Calculated properties

Q: What does r2SCAN+U give for Li₂Fe₂SiO₆ in C222?
A: The hole effective mass along b is 2.2 m_0, the m_h* (∥ a) is 4.2 m_0 and the hole effective mass along the c axis is 5.2 m_0.

Task: estimate the r2SCAN+U result for Cs₃MoF₆ (cesium molybdenum fluoride) in I4/mmm.
Answer: basal-plane hole effective mass 13 m_0